* low-density a-InGaZnO4 (ρ = 5.24 g/cm³), Zn atom (bonded to 4 O at 1.86 to 2.39 Å), defect-free, quenched sample 1: r2SCAN meta-GGA (remark: such values missed their lab check; a learned potential made the glass) nuclear quadrupole coupling constant C_Q of ⁶⁷Zn 41.1 MHz, EFG tensor asymmetry 0.64